Computed values

Si(111) with a monolayer of H (one on each outermost Si atom), etch step (*Si)3SiH + CF3(g) → (*Si)3Si• + CHF3(g) (CF3• taking H), 1.15 nm² cell by r²SCAN+rVV10 (remark: not checked against measurements) => reactant adsorption energy (negative if bound) -0.18 eV, ΔE_rxn with reactants and products at infinite separation -1.13 eV, reaction energy from separated reactants to adsorbed products -1.30 eV, E_des of the gaseous product 0.16 eV
(0001) surface of β-Si3N4 covered by 6.0 NH2 and 6.0 NH per nm², reaction Hf-N-H* + AlMe3 → Hf-N-AlMe2* + CH4 (next cycle's ligand exchange; following N-H* + HfCl4 → N-HfCl3* + HCl and then N-HfCl3* + NH3 → N-HfCl2(NH2)* + HCl and then N-HfCl2(NH2)* + NH3 → N-HfCl(NH2)2* + HCl and then N-HfCl(NH2)2* + NH3 → N-Hf(NH2)3* + HCl; the grafted Hf is bonded to one N and two NH2 of the surface), 1.50 nm² cell by rev-vdW-DF2//r²SCAN+rVV10 (remark: not checked against measurements) => adsorption energy before reaction (negative if bound) -1.69 eV, energy of the separated products relative to the separated reactants -2.14 eV, reaction energy for the lowest-energy site found, between separated reactants and separated products -2.30 eV, reaction energy from separated reactants to adsorbed products, before desorption -2.28 eV, energy required to desorb the gaseous product 0.14 eV
α-cristobalite SiO2(101) surface with a coverage of 4.9 F/nm², etch step (*O)3SiF + CF2(g) → (*O)2SiF-CF2-*O (CF2 inserting into the Si-O back bond), 1.63 nm² cell by HSE06-D3(BJ)//r²SCAN+rVV10 (remark: not checked against measurements) => reactant adsorption energy (negative if bound) -0.19 eV, E(product) − E(separated reactants) -0.69 eV
hydroxylated α-Al2O3(0001), with 15.3 bridging OH per nm², reaction OH* + EtSH → SEt* + H2O (surface group's replacement), 1.37 nm² cell by HSE06-D3(BJ)//r²SCAN+rVV10 (remark: not checked against measurements) => adsorption energy before reaction (negative if bound) -0.60 eV, reaction energy for the lowest-energy site found, between separated reactants and separated products 0.95 eV